Computed values

BaAuInO4 (space group C2/c) by r2SCAN meta-GGA → average volume per atom 16.0 Å3/atom
LuCuO3 (space group P212121), (010) surface by r2SCAN+U → surface energy per unit area 0.99 J m⁻²
Co4Pd4Zn (space group I4/mmm) by r2SCAN meta-GGA → calculated band gap 0.00 eV
Sr2YF7 (space group I4) by r2SCAN meta-GGA → average volume per atom 13.9 Å3/atom
BaFeTe3 (space group P1) by r2SCAN meta-GGA → magnetic moment per atom 0.01 Bohr magnetons per atom
O1 Se2 Ti2 (space group P-3m1, No. 164) by r2SCAN+rVV10 (remark: the magnetic order is undecided) → largest site-resolved magnetic moment 0.78 μB, volume magnetization μ_0M 0.00 T, modulus of the electron spin polarization P(E_F) 0.00 %, energy gain of the FM state over the most stable alternative spin configuration -1 meV per magnetic atom
CaAlSn (space group P63/mmc) by r2SCAN meta-GGA → heat of formation -0.49 eV atom⁻¹
Mn4 Nb2 Si5 (space group Ibam, No. 72) by DFT (PBEsol) → shear modulus G 115 GPa, Young's modulus E 289 GPa
Fe1 Sc1 Se3 (space group C2/m, No. 12) by r2SCAN+rVV10 → heat of formation -1.10 eV atom⁻¹
In1 Mg3 N3 (space group R-3m, No. 166) by r2SCAN meta-GGA → calculated band gap 0.68 eV
K3 Ni2 O6 Sb1 (space group C2/m, No. 12) by HSE06 hybrid DFT → calculated band gap 4.26 eV
Al1 Fe8 (space group R-3, No. 148) by r2SCAN meta-GGA → magnetic moment per atom 2.25 Bohr magnetons per atom
zirconium(IV) carbonate (Zr(CO3)2) (space group Pbcn, No. 60) by r2SCAN+rVV10 → magnetic moment per atom 0.00 Bohr magnetons per atom
Co1 K1 O2 (space group I-42d, No. 122) by r2SCAN meta-GGA → shear modulus G 30 GPa, Young's modulus E 79 GPa
N1 Nb1 Se1 (space group R-3m, No. 166) by r2SCAN+rVV10 → heat of formation -1.09 eV atom⁻¹
Ag3 Ga1 O4 Pd1 (space group C2/m, No. 12) by r2SCAN meta-GGA → calculated band gap 0.00 eV
Ba2 Mg3 O5 (space group Pmmn, No. 59) by r2SCAN meta-GGA → average volume per atom 14.3 Å3/atom
MgNb (space group P4/nmm) by r2SCAN meta-GGA → ρ_calc 4.84 g/cm³, energy relative to the most stable decomposition products 66 meV per atom, cohesive energy (E_coh) 4.01 eV atom⁻¹, density of states at the Fermi energy 0.72 per eV per atom
C13H7N3Se (space group P21, No. 4) by HSE06 hybrid DFT → calculated band gap 1.29 eV
TiGeRuO6 (space group Pc) by r2SCAN meta-GGA → energy relative to the most stable decomposition products 10 meV per atom, cohesive energy (E_coh) 5.65 eV atom⁻¹
In2 Mo1 O5 (space group Cmcm, No. 63) by r2SCAN+U → magnetic moment per atom 0.00 Bohr magnetons per atom
Fe2 Pd1 Sn1 (space group I4/mmm, No. 139) by r2SCAN meta-GGA → average volume per atom 15.0 Å3/atom
B3 Mn1 Re3 Tc3 (space group P63mc, No. 186) by r2SCAN meta-GGA → lowest Γ-point optical vibrational wavenumber 118 cm-1, frequency of the highest optical mode at q = 0 neglecting LO–TO splitting 676 cm-1
Cu3 O5 Ru1 (space group P2/m, No. 10) by r2SCAN meta-GGA → heat of formation -0.87 eV atom⁻¹